Task: estimate the MS1 result for orthorhombic Zr2CSi (Pmn21, no. 31).
Answer: density of states within about 0.2 eV of the Fermi energy 0.439 states/eV per atom

Q: What does TPSS give for WSi (P4/nmm)?
A: The density of states within about 0.2 eV of the Fermi energy is 0.234 states/eV per atom and the Fermi-surface average of vF is 4.833 10⁵ m/s.

Q: What does LDA give for YCoAl2 (Cmcm)?
A: The density of states within about 0.2 eV of the Fermi energy is 0.712 states/eV per atom.

Task: estimate the HSE12s+SOC result for Sc3PtGa2Al3 (P-62m).
Answer: density of states within about 0.2 eV of the Fermi energy 0.190 states/eV per atom

Q: What does rev-vdW-DF2 give for orthorhombic Pd3Sn (Pmmn, no. 59) (on the lattice of Ag3Sn)?
A: The density of states within about 0.2 eV of the Fermi energy is 0.448 states/eV per atom.

Q: What does r²SCAN give for cubic AuGaSn (F-43m, no. 216) (on the lattice of NiGaSn)?
A: The density of states within about 0.2 eV of the Fermi energy is 0.227 states/eV per atom, the Fermi-surface average of vF is 11.49 10⁵ m/s, the direction-averaged ωp is 6.995 eV and the direction-averaged ρλ is 12.69 10⁻¹⁶ Ω m².

Task: estimate the optB86b-vdW result for cubic copper selenophosphate (P-43m, no. 215).
Answer: density of states within about 0.2 eV of the Fermi energy 0.363 states/eV per atom

Task: estimate the LDA (VWN) result for cubic TiNiPtAl (F-43m, no. 216) (at 8 GPa).
Answer: density of states within about 0.2 eV of the Fermi energy 0.834 states/eV per atom and Fermi-surface average of vF 2.927 10⁵ m/s

Q: What does HSE06 give for tetragonal Pb2TiNbO6 (P4/mmm, no. 123) (+1% biaxial strain in the (001) plane)?
A: The density of states within about 0.2 eV of the Fermi energy is 0.209 states/eV per atom, the energy difference ΔE with respect to the unstrained lattice is 2.857 meV atom⁻¹ and the average in-plane stress (tensile positive) is 3.609 GPa.

Task: estimate the HSE06 result for orthorhombic TiAuZnAl (Pmmm, no. 47) (on the lattice of TiAuZnGa).
Answer: density of states within about 0.2 eV of the Fermi energy 0.414 states/eV per atom and Fermi-surface average of vF 5.677 10⁵ m/s

Q: What does PBEsol give for orthorhombic TaMoAs2 (Imm2, no. 44)?
A: The density of states within about 0.2 eV of the Fermi energy is 0.360 states/eV per atom, the Fermi-surface average of vF is 4.731 10⁵ m/s, the arithmetic mean of the Voigt and Reuss shear moduli is 102.9 GPa, the VRH-averaged elastic modulus E is 263.1 GPa, the Poisson's ratio (Voigt–Reuss–Hill average) is 0.278 and the longitudinal wave speed cL in a polycrystal is 5.577 km s⁻¹.

Q: What does GAM give for Ag3Ga (P-6m2)?
A: The density of states within about 0.2 eV of the Fermi energy is 0.286 states/eV per atom and the Fermi-surface average of vF is 10.30 10⁵ m/s.

Q: What does PBEsol give for tetragonal SrRu2Ge2 (I4/mmm, no. 139)?
A: The density of states within about 0.2 eV of the Fermi energy is 0.466 states/eV per atom, the direction-averaged ωp is 2.873 eV, the free-carrier plasma energy in the ab plane is 2.980 eV, the c-axis Drude plasma frequency is 2.648 eV, the direction-averaged ρλ is 25.29 10⁻¹⁶ Ω m² and the in-plane ρλ product is 23.83 10⁻¹⁶ Ω m².

Task: estimate the PBEsol result for tetragonal InBSb2 (P-4m2, no. 115) (-1% uniaxial strain along [100]).
Answer: density of states within about 0.2 eV of the Fermi energy 0.150 states/eV per atom, energy difference ΔE with respect to the unstrained lattice 0.356 meV atom⁻¹ and applied uniaxial stress (σ > 0 for tension) -0.463 GPa

Task: estimate the WC result for rhombohedral Ti2PdAl3 (R-3m, no. 166).
Answer: density of states within about 0.2 eV of the Fermi energy 0.868 states/eV per atom, spin polarization around the Fermi energy -7.55 % and maximum local spin moment 0.467 μ_B

Task: estimate the LDA+SOC result for HfTe2 (P63mc).
Answer: density of states within about 0.2 eV of the Fermi energy 0.317 states/eV per atom

Task: estimate the LAK result for FeSi2 (P4/mmm) (-1% uniaxial strain along [001]).
Answer: density of states within about 0.2 eV of the Fermi energy 0.371 states/eV per atom, Fermi-surface average of vF 2.620 10⁵ m/s, energy difference ΔE with respect to the unstrained lattice 1.785 meV atom⁻¹ and applied uniaxial stress (σ > 0 for tension) -4.655 GPa

Task: estimate the optB88-vdW result for monoclinic Co2Fe3 (C2/m, no. 12) (+2.4% biaxial strain in the (001) plane, other dimensions held).
Answer: density of states within about 0.2 eV of the Fermi energy 0.830 states/eV per atom, spin polarization around the Fermi energy -62.29 % and maximum local spin moment 2.598 μ_B

Q: What does BEEF-vdW give for BaZnGa2Mg (I-4m2)?
A: The density of states within about 0.2 eV of the Fermi energy is 0.465 states/eV per atom.

Q: What does LDA give for rhombohedral Ca2LaN2 (R-3m, no. 166)?
A: The density of states within about 0.2 eV of the Fermi energy is 0.234 states/eV per atom.

Q: What does HSE06 give for hexagonal Nb2Si (P-62m, no. 189)?
A: The density of states within about 0.2 eV of the Fermi energy is 0.738 states/eV per atom.

Task: estimate the HISS result for cubic MgRuNiAl (F-43m, no. 216).
Answer: density of states within about 0.2 eV of the Fermi energy 0.245 states/eV per atom and Fermi-surface average of vF 9.341 10⁵ m/s

Q: What does LDA give for rhombohedral In2CoNiSb2 (R3m, no. 160) (-1% biaxial strain in the (10-10) plane)?
A: The density of states within about 0.2 eV of the Fermi energy is 0.385 states/eV per atom.

Q: What does HSEsol give for tetragonal NbIr2 (I4/mmm, no. 139)?
A: The density of states within about 0.2 eV of the Fermi energy is 1.048 states/eV per atom and the Fermi-surface average of vF is 3.249 10⁵ m/s.

Q: What does HSE06 give for hexagonal Sn2PbSi (P-6m2, no. 187)?
A: The density of states within about 0.2 eV of the Fermi energy is 0.146 states/eV per atom.

Q: What does HSE06 give for tetragonal Fe2CoMn2Ni (P4mm, no. 99) (on the lattice of Fe2CoPt2Ni)?
A: The density of states within about 0.2 eV of the Fermi energy is 0.423 states/eV per atom, the spin polarization around the Fermi energy is -43.30 % and the maximum local spin moment is 4.019 μ_B.

Task: estimate the r²SCAN result for AgNi7 (P4/mmm) (on the lattice of AgCu7).
Answer: density of states within about 0.2 eV of the Fermi energy 1.223 states/eV per atom, spin polarization around the Fermi energy -74.73 % and maximum local spin moment 0.835 μ_B

Task: estimate the PBEsol result for tetragonal Pd2CoAu (P4/mmm, no. 123).
Answer: density of states within about 0.2 eV of the Fermi energy 0.874 states/eV per atom, Fermi-surface average of vF 3.539 10⁵ m/s, spin polarization around the Fermi energy -65.33 %, arithmetic mean of the Voigt and Reuss shear moduli 65.78 GPa, VRH-averaged elastic modulus E 177.7 GPa and elastic constant C11 302.4 GPa

Q: What does r²SCAN give for WC-type zirconium monosulfide (P-6m2, no. 187) (+1% biaxial strain in the (10-10) plane)?
A: The density of states within about 0.2 eV of the Fermi energy is 0.078 states/eV per atom, the energy difference ΔE with respect to the unstrained lattice is 2.948 meV atom⁻¹ and the average in-plane stress (tensile positive) is 2.704 GPa.

Task: estimate the HSE06 result for orthorhombic V5Pd (Cmmm, no. 65).
Answer: density of states within about 0.2 eV of the Fermi energy 0.635 states/eV per atom

Q: What does PBEsol give for tetragonal RhNiAl2 (P4/mmm, no. 123)?
A: The density of states within about 0.2 eV of the Fermi energy is 0.423 states/eV per atom, the Fermi-surface average of vF is 4.766 10⁵ m/s, the arithmetic mean of the Voigt and Reuss shear moduli is 85.49 GPa, the VRH-averaged elastic modulus E is 223.2 GPa, the elastic constant C11 is 264.6 GPa and the elastic constant C12 is 147.9 GPa.

Q: What does r²SCAN give for tetragonal Ca2Pd (I4/mcm, no. 140)?
A: The density of states within about 0.2 eV of the Fermi energy is 0.543 states/eV per atom, the direction-averaged ωp is 3.485 eV, the free-carrier plasma energy in the ab plane is 3.144 eV, the c-axis Drude plasma frequency is 4.082 eV, the direction-averaged ρλ is 21.13 10⁻¹⁶ Ω m² and the in-plane ρλ product is 24.88 10⁻¹⁶ Ω m².